Calculations on GeAs2Te2 in C2/m with r²SCAN+rVV10 yield a net magnetization of 0.00 μB per atom.
With r2SCAN, we obtain for ScTi2B6 in P6/mmm a net magnetization of 0.00 μB per atom.
Calculations on AgI2 in P21/c with r²SCAN+rVV10 yield a net magnetization of 0.00 μB per atom.
With r²SCAN+rVV10, we obtain for BaAs in Fm-3m (remark: the magnetic order is undecided) a net magnetization of 0.45 μB per atom.
Calculations on defect chalcopyrite MnGa2Se4 with r²SCAN+rVV10 yield a net magnetization of 0.00 μB per atom.
With r²SCAN+rVV10, we obtain for Cs3Au3Sb2 in R-3m a net magnetization of 0.00 μB per atom.
Calculations on NaBeSi in P4/nmm with r2SCAN yield a net magnetization of 0.00 μB per atom.
With optB86b-vdW, we obtain for RbGeBr3 in R3m a net magnetization of 0.00 μB per atom.